Computed values

* reaction Ru(tmm)(CO)3* → Ru(CO)3* + tmm* on Ru(0001) precovered with 7.5 CO per nm², 1.59 nm² cell, tmm: trimethylenemethane: harmonic transition-state theory on r²SCAN+rVV10//rev-vdW-DF2 (remark: the same calculation in rev-vdW-DF2 missed its lab check on clean surfaces' barriers; a lower path may have been missed; only an estimate, as no saddle converged; may be too fast, as any rise to the separated fragments isn't counted) log10 of the forward rate constant in s⁻¹ (200 °C) 2.9, log10 of the forward rate constant in s⁻¹ (300 °C) 4.7, log10 of the forward rate constant in s⁻¹ (400 °C) 6.0, log10 of the reaction probability per collision from the gas (300 °C, if the layer doesn't block it) 0.0
* the reaction Ir(EtCp)(cod)* + H* → Ir(cod)* + EtCpH* on Ir(100), EtCpH: 1-ethylcyclopentadiene, cod: 1,5-cyclooctadiene: harmonic transition-state theory on rev-vdW-DF2 (remark: this method missed its lab check on barriers; the path may rise further; only an estimate, as no saddle converged) log10 of the forward rate constant in s⁻¹ (200 °C, per site at unit coverages) 8.5, log10 of the forward rate constant in s⁻¹ (300 °C, per site at unit coverages) 9.2, log10 of the forward rate constant in s⁻¹ (400 °C, per site at unit coverages) 9.7, log10 of the backward rate constant in s⁻¹ (300 °C, per site at unit coverages) -17.9
* bond scission of adsorbed CHCHO that gives C2H2* and O* on rhodium (100): harmonic transition-state theory on optB88-vdW//rev-vdW-DF2 (remark: the same calculation in rev-vdW-DF2 missed its lab check on barriers) log10 of the forward rate constant in s⁻¹ (200 °C) 1.4, log10 of the forward rate constant in s⁻¹ (300 °C) 3.4, log10 of the forward rate constant in s⁻¹ (400 °C) 4.9, log10 of the backward rate constant in s⁻¹ (300 °C, per site at unit coverages) -0.5